Computed values

Compound & System & Functional & Outermost interlayer spacing change (+ expansion, − contraction) [%] \\
\hline
clean, atomically smooth (110) surface of body-centered cubic molybdenum & periodic surface cell of 112 Å² & r2SCAN & -4.8 \\
atomically smooth, adsorbate-free Al-terminated IrAl(111) with the CsCl structure & single primitive cell in the surface plane, no lateral supercell & r2SCAN & 1.0 \\
Si-terminated fluorite NiSi2(111) with a flat, clean surface & cleavage plane chosen to leave the surface layer 0.78 Å above the adjacent (Ni) layer, primitive (1×1) cell & r2SCAN & -8.2 \\
atomically flat, clean C40 NbSi$_{2}$ (10$\bar{1}$0) surface with Nb termination & cleavage plane chosen to leave the surface layer 0.66 Å above the adjacent (Si) layer, primitive (1×1) cell & r2SCAN & -24.4 \\
hcp Ru(10-11) with a flat, clean surface & cut with its top layer 1.71 Å above the next, primitive surface cell & r2SCAN & -13.6 \\
RuAl(110), CsCl structure type, smooth bare surface & periodic surface cell of 101 Å² & r2SCAN & -1.0 \\
fluorite CoSi2(211) with a flat, clean surface & single primitive cell in the surface plane, no lateral supercell & r2SCAN & -12.3 \\